Ba5I4Sn in I4/m, #87 / r2SCAN+rVV10 / nearest neighbours (Ba–Sn): 3.36 Å / nearest neighbours (Ba–I): 3.51 Å
Ir2VGa in P4/mmm / DFT (r2SCAN) / nearest neighbours (Ir–Ga): 2.64 Å / nearest neighbours (Ir–V): 2.65 Å
AgBaMgZn2 in Imm2, #44 / DFT (r2SCAN) / nearest neighbours (Zn–Zn): 2.69 Å / nearest neighbours (Mg–Zn): 2.75 Å / nearest neighbours (Mg–Ag): 2.76 Å / nearest neighbours (Ba–Ag): 3.45 Å
AlPdY4 in F-43m, #216 / DFT (r2SCAN) / nearest neighbours (Y–Pd): 2.86 Å / nearest neighbours (Al–Al): 3.01 Å / nearest neighbours (Y–Al): 3.29 Å